First-principles data

Compound  Space group  System  Method  Result
SnZnCs2Te4  #121  (100) surface, film thickness 18.0 Å  GGA-PBEsol  CBM depth below vacuum 4.09 eV
AlB2-type TaB2  -  Ag_{Ta}, on 1 of 24 sublattice sites  r²SCAN  cell parameter a 3.086 angstrom; lattice constant c 3.334 angstrom; ⟨d⟩ from the doped site to its 12 NNs 2.468 angstrom; change in cell volume per atom 0.561 %